DFT results

Formula; System; Theory; Remark; Result
H/Si(001)-(2×1) (fully covered apart from the reacting sites); "band of the Si-Si stretch of SiH3 bonded to Si (mixed with the motion of the slab's own bonds; 2 modes per cell) at the reacting site after the step Si2H6(g) → SiH3* + SiH3* (at the two atoms of one dimer (bare Si and bare Si)), 2.4 nm² cell"; GGA-PBEsol; "not checked against measurements; the product may have lower forms"; absolute IR intensity A per cell (E-field perpendicular to the surface) 0.1 km/mol
pristine α-Al₂O₃(0001); "band of the C-H stretch of CH3 bonded to N (the highest in wavenumber of 3 such; one mode per cell) at the reacting site after the step SiMe3(NMe2) → SiMe3* + NMe2*, 1.4 nm² cell"; rev-vdW-DF2; "not checked against measurements; the product may have lower forms"; absolute IR intensity A per cell (E-field perpendicular to the surface) 5.9 km/mol
NH₂/NH-terminated β-Si₃N₄(0001) (6.0 NH₂ nm⁻², 6.0 NH nm⁻²); "band of the Si-I stretch of I bonded to Si (mixed with the skeletal bend at SiH2 bonded to I and N; one mode per cell) at the reacting site after the step N-H* + SiH2I2 → N-SiH2I* + HI, 1.5 nm² cell"; r²SCAN+rVV10; "not checked against measurements; the product may have lower forms; less sure, as it couples to atoms that were held"; absolute IR intensity A per cell (E-field perpendicular to the surface) 8.7 km/mol
amorphous SiO2 with 4.1 OH per nm²; band of the O-H stretch of OH bonded to Si (one mode per cell) at the reacting site after the step O-H* + O-MoCl4* → (O)2MoCl3* + HCl (earlier: MoCl5 binds at O-H and loses Cl as HCl), 1.5 nm² cell; rev-vdW-DF2; "not checked against measurements; one small patch, and a learned potential made the glass; the product may have lower forms"; absolute IR intensity A per cell (E-field perpendicular to the surface) 17 km/mol
hydroxylated wurtzite ZnO(0001), with 5.6 bridging OH per nm²; "band of the rock of CH3 bonded to Si (the highest in wavenumber of 3 such; 3 modes per cell) at the reacting site after the step O-H* + SiMe3(NMe2) → O-SiMe3* + HNMe2, 1.1 nm² cell"; rev-vdW-DF2; "not checked against measurements; the slab has an unscreened polarization field; the product may have lower forms"; absolute IR intensity A per cell (E-field perpendicular to the surface) 3.6 km/mol
AlN(0001) with Al on-top site coverages θ(OH) = 0.75 and θ(H₂O) = 0.25; "band of the bend of OH bonded to Al (mixed with the torsion of OH2 bonded to Al; the higher in wavenumber of 2 such; 5 modes per cell), 1.0 nm² cell"; r²SCAN+rVV10; "not checked against measurements; the slab has an unscreened polarization field; noisy force constants"; absolute IR intensity A per cell (E-field perpendicular to the surface) 92 km/mol
dimerized Ge(100)-(2×1) slab with one Ge–OH and one Ge–H bond per dimer (all Ge–OH on the same side of the row); "band of the antisymmetric Hf-N stretch of N bonded to two C and Hf (mixed with the rock of CH3 bonded to N; skeletal bend at N bonded to two C and Hf; one mode per cell) at the reacting site after the step O-H* + Hf(NEtMe)4 → O-Hf(NEtMe)3* + HNEtMe, 1.3 nm² cell"; rev-vdW-DF2; "not checked against measurements; the product may have lower forms"; absolute IR intensity A per cell (E-field perpendicular to the surface) 0.2 km/mol
InP(100)-(2×2), ending in P dimers with one H each; "band of the bend of PH bonded to two In and P (the lower in wavenumber of 2 such; 4 modes per cell), 1.4 nm² cell"; GGA-PBEsol; "not checked against measurements; rough, from few k-points"; absolute IR intensity A per cell (E ∥ surface, both directions summed) 1100 km/mol
hydroxylated m-HfO₂(001) with 7.6 bridging OH/nm²; band of the antisymmetric deformation of CH3 bonded to Si (6 modes per cell) at the reacting site after the step O-H* + SiMe3(NMe2) → O-SiMe3* + HNMe2, 1.1 nm² cell; GGA-PBEsol; "not checked against measurements; the product may have lower forms"; absolute IR intensity A per cell (E-field perpendicular to the surface) 8.7 km/mol
amorphous Ta₂O₅ with 4.7 OH/nm²; "band of the torsion of OH bonded to Ta (mixed with the Ta-O stretch of OH bonded to Ta; one mode per cell), 1.3 nm² cell"; r²SCAN+rVV10; "not checked against measurements; one small patch, and a learned potential made the glass"; absolute IR intensity A per cell (E-field perpendicular to the surface) 6.3 km/mol
Mo(110) (clean); band of the symmetric C-H stretch of CH3 bonded to C (one mode per cell) at the reacting site after the step EtSH → SEt* + H* (EtSH dissociates at a bond to H), 1.1 nm² cell; GGA-PBEsol; "not checked against measurements; the product may have lower forms"; absolute IR intensity A per cell (E-field perpendicular to the surface) 3.3 km/mol
clean Si0.25Ge0.75(001)-2×1; band of the umbrella of GeH3 bonded to Si (one mode per cell) at the reacting site after the step GeH4(g) → GeH3* + H* (at the two atoms of one dimer (bare Si and bare Si)), 2.5 nm² cell; GGA-PBEsol; "not checked against measurements; the product may have lower forms; rough, from few k-points"; absolute IR intensity A per cell (E ∥ surface, both directions summed) 140 km/mol
fluorinated β-Ga2O3(010), with 2.9 terminal F and 8.7 bridging F per nm²; "band of the antisymmetric Ga-F stretch of F bonded to two Ga (mixed with the skeletal bend at Ga bonded to two F and three O; 4 modes per cell), 1.4 nm² cell"; GGA-PBEsol; "not checked against measurements; rough, from few k-points"; absolute IR intensity A per cell (E ∥ surface, both directions summed) 420 km/mol